Computed values

r2SCAN+rVV10 on rescaled rev-vdW-DF2 geometries run on Al-terminated Al3Ti(110) slab with C substituted at one Al site 5.4 Å below the surface, structural relaxation displaces carbon from the site (remark: the same calculation in rev-vdW-DF2 missed its lab check on pure metals) finished: energy cost of replacing one aluminum atom by carbon, relative to gaseous CH4 less 2 H2 and to solid aluminum = 3.75 eV
RPBE on rescaled rev-vdW-DF2 geometries run on Al-terminated RuAl(100) slab with F substituted at one Al site 2.8 Å below the surface (remark: the same calculation in rev-vdW-DF2 missed its lab check on pure metals) finished: energy to replace one aluminum atom with fluorine, referred to gaseous HF less half a molecule of H2 and to solid aluminum = 5.87 eV, ΔE_seg (this site minus the equivalent site at 5.8 Å depth) = -0.20 eV